First-principles data

Within GGA-PBEsol, Ti<sub>2</sub>SnN (space group R3m) is found to have a density of states within about 0.2 eV of the Fermi level of 0.613 states/eV per atom, a mean Fermi velocity of 3.634 10⁵ m/s, a shear modulus (Hill average) of 82.45 GPa, a Young's modulus (Hill average) of 210.8 GPa, an elastic constant C11 of 252.6 GPa and an elastic constant C12 of 104.3 GPa.

A gallium atom occupying a platinum lattice site in La<sub>2</sub>Pt<sub>6</sub>PdB (space group R-3m) (substituted fraction x = 1/24) was studied in r2SCAN+SOC, where its density of states within about 0.4 eV of the Fermi level equals 0.449 states/eV per atom.